N_S in a puckered SnS single layer without substrate by HSE06 (remark: a lower bound, as the guest's own compounds aren't counted; not checked against measurements) => formation energy when neutral (Sn-rich, with N from N2 gas) 2.12 eV, formation energy when neutral (S-rich, with N from N2 gas) 2.94 eV
an adatom of H on free-standing monolayer WSe2 (2H) under 4% biaxial tension by r²SCAN+rVV10 (remark: depends on the cell's size; the same atoms are lower as another defect; not checked against measurements) => formation energy when neutral (from H2 gas) 1.65 eV
double O substitution at adjacent upper and lower S sites of an isolated 2H-MoS2 monolayer by r²SCAN+rVV10 (remark: a lower bound, as the guest's own compounds aren't counted; not checked against measurements) => formation energy when neutral (Mo-rich, with O from O2 gas) -5.61 eV, formation energy when neutral (S-rich, with O from O2 gas) -2.84 eV
Sn on In's site beside a vacancy of Se in free-standing monolayer InSe by r²SCAN+rVV10 (remark: not checked against measurements) => formation energy when neutral (from α-Sn, solid In and solid Se) 3.10 eV